With HSE06, we obtain for Pb2Cd2SnSe5 in R3m, #160 (12% unlike-species pairs, R3m ordering) (remark: doubtful: it includes the strain energy of another functional's geometry) a total energy minus that of the R-3m configuration in which 0% of pairs are unlike of 0.143 meV per atom.
Calculations on Bi2Sb2Se3Te3 in R-3m, #166 (20% unlike-species pairs, R-3m ordering) with PET-OMat-S (machine-learned potential) (remark: doubtful: it includes the strain energy of another functional's geometry) yield a total energy minus that of the R-3m configuration in which 0% of pairs are unlike of 3.937 meV per atom.